First-principles data

Crystal	Case	Method	Shortest Ru–Si bond length between adsorbate and surface [angstrom]	d$_{min}$(Ru_ads-Ru_surf) [angstrom]	Shortest C–Ru bond length between adsorbate and surface [angstrom]	Shortest N–Ru bond length between adsorbate and surface [angstrom]	d$_{max}$(Ru-N) within the adsorbate [angstrom]	d$_{max}$(C-N) within the adsorbate [angstrom]
Ru(CH3NC(CH3)NCH2)(Me-amd) adsorbed on Ru/Si-terminated CsCl-type RuSi(110)	Me-amd: N,N'-dimethylacetamidinate	rev-vdW-DF2	2.29	2.67	2.18	2.12	2.13	1.48